Calculated properties

melt-quenched amorphous 36.1La₂O₃-63.9TeO₂ (mol%) | r²SCAN+rVV10 (remark: a learned potential made the glass) | constant-volume specific heat (harmonic approximation, 500 K): 0.389 J/g·K | constant-volume specific heat (harmonic approximation, 600 K): 0.398 J/g·K
a-Co₆₃B₂₂Zr₁₅ | r²SCAN (remark: a learned potential made the glass) | constant-volume specific heat (harmonic approximation, 100 K): 0.215 J/g·K | constant-volume specific heat (harmonic approximation, 150 K): 0.298 J/g·K | constant-volume specific heat (harmonic approximation, 200 K): 0.349 J/g·K | constant-volume specific heat (harmonic approximation, 250 K): 0.381 J/g·K | constant-volume specific heat (harmonic approximation, 300 K): 0.403 J/g·K | constant-volume specific heat (harmonic approximation, 400 K): 0.428 J/g·K
amorphous Fe51Co36Nb13 | r²SCAN (remark: a learned potential made the glass; some cells are partly ordered) | constant-volume specific heat (harmonic approximation, 100 K): 0.228 J/g·K | constant-volume specific heat (harmonic approximation, 150 K): 0.303 J/g·K | constant-volume specific heat (harmonic approximation, 200 K): 0.341 J/g·K | constant-volume specific heat (harmonic approximation, 250 K): 0.361 J/g·K | constant-volume specific heat (harmonic approximation, 300 K): 0.373 J/g·K | constant-volume specific heat (harmonic approximation, 400 K): 0.386 J/g·K
melt-quenched amorphous 36ZrO₂-35SiO₂-23HfO₂-6TiO₂ (mol%) | r²SCAN+rVV10 (remark: a learned potential made the glass) | constant-volume specific heat (harmonic approximation, 500 K): 0.538 J/g·K | constant-volume specific heat (harmonic approximation, 600 K): 0.562 J/g·K
melt-quenched amorphous Co₅₆B₃₅Si₉ | r²SCAN (remark: a learned potential made the glass) | constant-volume specific heat (harmonic approximation, 100 K): 0.216 J/g·K | constant-volume specific heat (harmonic approximation, 150 K): 0.331 J/g·K | constant-volume specific heat (harmonic approximation, 200 K): 0.411 J/g·K | constant-volume specific heat (harmonic approximation, 250 K): 0.468 J/g·K | constant-volume specific heat (harmonic approximation, 300 K): 0.507 J/g·K | constant-volume specific heat (harmonic approximation, 400 K): 0.555 J/g·K
melt-quenched amorphous 50In₂O₃-28.3Al₂O₃-10.4Ga₂O₃-11.3SiO₂ (mol%) | r²SCAN+rVV10 (remark: a learned potential made the glass) | constant-volume specific heat (harmonic approximation, 100 K): 0.182 J/g·K | constant-volume specific heat (harmonic approximation, 150 K): 0.274 J/g·K | constant-volume specific heat (harmonic approximation, 200 K): 0.348 J/g·K | constant-volume specific heat (harmonic approximation, 250 K): 0.405 J/g·K | constant-volume specific heat (harmonic approximation, 300 K): 0.448 J/g·K | constant-volume specific heat (harmonic approximation, 400 K): 0.505 J/g·K
melt-quenched amorphous Ge₁₄As₈Te₇₈ | r²SCAN+rVV10 (remark: a learned potential made the glass) | constant-volume specific heat (harmonic approximation, 500 K): 0.213 J/g·K | constant-volume specific heat (harmonic approximation, 600 K): 0.214 J/g·K
melt-quenched amorphous 26.2Nb₂O₅-46.2ZrO₂-15.4Y₂O₃-12.3Sc₂O₃ (mol%) | r²SCAN+rVV10 (remark: a learned potential made the glass) | constant-volume specific heat (harmonic approximation, 500 K): 0.575 J/g·K | constant-volume specific heat (harmonic approximation, 600 K): 0.594 J/g·K